Simulation summary

According to DFT-PBE, CsTlTiH$_{6}$ (P3m1, #156) (remark: without LO-TO splitting) has an ω$_{max}$(Γ) of 1567 cm^-1.